First-principles data

| Compound | Symmetry | Method | Unsigned longitudinal piezoelectric modulus d in the c direction [pC/N] |
|---|---|---|---|
| BeCd₃Se₄ | I4̄2m | r2SCAN, for one domain at 0 K | 0.0 |
| AlCuSiO₄ | R3c | r2SCAN, for one domain at 0 K | 4.9 |
| AlGaSb₂ | P4̄m2 | r2SCAN, for one domain at 0 K | 0.0 |
| chalcopyrite silver gallium telluride | - | r2SCAN+rVV10, for one domain at 0 K | 0.0 |
| LN-type zinc metastannate | - | r2SCAN, for one domain at 0 K | 0.4 |
| ZnAl2GeN4 | Pmn21 | r2SCAN, for one domain at 0 K | 3.1 |
| Cu2CdSiS4 | I-42m | r2SCAN, for one domain at 0 K | 0.0 |
| MgCdSe2 | P-4m2 | r2SCAN+rVV10, for one domain at 0 K | 0.0 |
| GaGd₃S₆ | Cmc2₁ | r2SCAN, for one domain at 0 K | 1.4 |
| ZrCrSbO₆ | P4₂nm | r2SCAN+U, for one domain at 0 K | 1.3 |
| MoV₃O₆ | R3 | r2SCAN+U+rVV10, for one domain at 0 K | 1.2 |
| HgNa₂SiO₄ | I4̄2m | r2SCAN, for one domain at 0 K | 0.0 |
| half-Heusler SnCoNb | - | r2SCAN, for one domain at 0 K | 0.0 |
| weberite-type TaY₃O₇ | C222₁ | r2SCAN, for one domain at 0 K | 0.0 |
| Ga₂TeS₂ | I4₁md | r2SCAN+rVV10, for one domain at 0 K | 2.6 |
| ZnCa₄O₅ | I4 | r2SCAN, for one domain at 0 K | 7.7 |